WC-type MoP, under biaxial strain of +1.2% in the (0001) plane by PBEsol → DOS near E_F (about ±0.2 eV) 0.414 states/eV per atom, mean Fermi velocity ⟨v_F⟩ 5.943 10⁵ m/s, strain energy 4.849 meV per atom, average in-plane stress (tensile positive) 4.615 GPa
SnPTe3 (C2/m) by rev-vdW-DF2 (remark: doubtful) → DOS near E_F (about ±0.2 eV) 0.174 states/eV per atom
Cu2PBr (R3m) by LDA → DOS near E_F (about ±0.2 eV) 0.511 states/eV per atom, mean Fermi velocity ⟨v_F⟩ 4.356 10⁵ m/s
Hg2SSe (R-3m) by PBE → DOS near E_F (about ±0.2 eV) 0.475 states/eV per atom, mean Fermi velocity ⟨v_F⟩ 4.806 10⁵ m/s
Ga2CO (R3m) by rSCAN → DOS near E_F (about ±0.2 eV) 0.115 states/eV per atom
ZrC (P63/mmc), started as NiAs type by PBE → DOS near E_F (about ±0.2 eV) 0.284 states/eV per atom, mean Fermi velocity ⟨v_F⟩ 4.266 10⁵ m/s, energy relative to the rock-salt phase 551.3 meV per atom
Rb2OsCl3Br3 (Fmm2), on the lattice of K2OsCl3Br3 by PBEsol → DOS near E_F (about ±0.2 eV) 0.534 states/eV per atom, spin polarization near the Fermi level -97.83 %, largest local magnetic moment (spin contribution) 1.292 μB
Cd2PCl (R-3m), same cell size and shape as Cd2AsCl by rSCAN → DOS near E_F (about ±0.2 eV) 0.127 states/eV per atom
WTiO4 (Cmmm), +0.5% [001] uniaxial strain by PBEsol → DOS near E_F (about ±0.2 eV) 0.591 states/eV per atom, strain energy 0.224 meV per atom, longitudinal stress in uniaxial tension (+) or compression (−) 1.471 GPa
rock-salt HfN (Fm-3m) by LDA → DOS near E_F (about ±0.2 eV) 0.293 states/eV per atom, mean Fermi velocity ⟨v_F⟩ 11.23 10⁵ m/s
Ta2SiGe (Pmmm) by r2SCAN → DOS near E_F (about ±0.2 eV) 0.412 states/eV per atom, mean Fermi velocity ⟨v_F⟩ 7.907 10⁵ m/s
Ag3Cu3Sn2 (P-6m2) by PBEsol → DOS near E_F (about ±0.2 eV) 0.263 states/eV per atom
Cd2AgIn (F-43m) by LDA → DOS near E_F (about ±0.2 eV) 0.370 states/eV per atom, mean Fermi velocity ⟨v_F⟩ 12.76 10⁵ m/s
MoSnS3Se (Pm) by PBEsol → DOS near E_F (about ±0.2 eV) 0.332 states/eV per atom
FeNiB2 (I-4m2), under biaxial strain of +3.6% in the (100) plane by LDA → DOS near E_F (about ±0.2 eV) 0.664 states/eV per atom, spin polarization near the Fermi level -35.42 %, largest local magnetic moment (spin contribution) 1.189 μB
RuCu (P4/mmm) by PBE → DOS near E_F (about ±0.2 eV) 1.474 states/eV per atom, mean Fermi velocity ⟨v_F⟩ 3.565 10⁵ m/s
Pb5C4Ge (R3m) by PBE → DOS near E_F (about ±0.2 eV) 0.182 states/eV per atom
zinc-blende NbN by PBEsol → DOS near E_F (about ±0.2 eV) 0.657 states/eV per atom, mean Fermi velocity ⟨v_F⟩ 3.890 10⁵ m/s, energy relative to the P63/mmc phase 484.1 meV per atom
LiTl (Fd-3m) by rVV10 → DOS near E_F (about ±0.2 eV) 0.413 states/eV per atom, mean Fermi velocity ⟨v_F⟩ 5.942 10⁵ m/s, elastic stiffness c11 19.66 GPa, elastic stiffness c12 29.25 GPa, elastic stiffness c44 5.50 GPa
HfWN2 (P3m1), same cell size and shape as TiWN2 by rSCAN → DOS near E_F (about ±0.2 eV) 0.206 states/eV per atom, mean Fermi velocity ⟨v_F⟩ 2.562 10⁵ m/s
PdNiGeSi (Pm) by r2SCAN → DOS near E_F (about ±0.2 eV) 0.261 states/eV per atom
TaSSe (P-6m2), same cell size and shape as ReSSe by r2SCAN+rVV10 → DOS near E_F (about ±0.2 eV) 0.912 states/eV per atom
In2NAs (P3m1), under biaxial strain of +0.5% in the (0001) plane by PBEsol → DOS near E_F (about ±0.2 eV) 0.192 states/eV per atom, strain energy 0.383 meV per atom, average in-plane stress (tensile positive) 0.645 GPa
PdPt2 (P63/mmc), same cell size and shape as PdNi2 by PBEsol → DOS near E_F (about ±0.2 eV) 1.376 states/eV per atom